First-principles data

Task: estimate the PBEsol result for AgAlCd2O4 [No. 10].
Answer: E_f -1.34 eV atom⁻¹

Task: estimate the r2SCAN result for spinel In2MgO4.
Answer: E_f -2.13 eV atom⁻¹

Q: What does LAK give for Ge3InRh2 [No. 42] (remark: doubtful: it includes the strain energy of another functional's geometry)?
A: The E_f is -0.18 eV atom⁻¹.

Task: estimate the PBEsol result for SSe2Sn3 [No. 139].
Answer: E_f -0.44 eV atom⁻¹

Q: What does MACE-MPA-0 (machine-learned potential) give for Cr3NSn [No. 166]?
A: The E_f is -0.14 eV atom⁻¹.

Q: What does revPBE give for CdCrSe2 [R3m] (remark: doubtful: it includes the strain energy of another functional's geometry)?
A: The E_f is -0.36 eV atom⁻¹.

Q: What does PET-MAD-S 1.6 (machine-learned potential) give for Ba3S6W [No. 225]?
A: The E_f is -1.54 eV atom⁻¹.

Measurements on La2O3 (P-3m1) find a formation enthalpy of -1797 kJ/mol.
Q: What does r2SCAN give for cubic La2O3 [Ia-3] (remark: doubtful: it includes the strain energy of another functional's geometry)?
A: The E_f is -3.76 eV atom⁻¹.

Q: What does PBEsol give for Al6CoCu4Ru [No. 10]?
A: The E_f is -0.22 eV atom⁻¹.

Task: estimate the PBE+D3(BJ) result for Mo4S3Se5 [No. 156] (ordering with P3m1 symmetry, 25% of pairs unlike).
Answer: E_f -0.79 eV atom⁻¹

Task: estimate the PBE result for CoGe5Y [No. 123].
Answer: E_f -0.24 eV atom⁻¹

Task: estimate the PBE result for Cd2Mn2O7 [Fd-3m] (remark: doubtful: it includes the strain energy of another functional's geometry).
Answer: E_f -1.26 eV atom⁻¹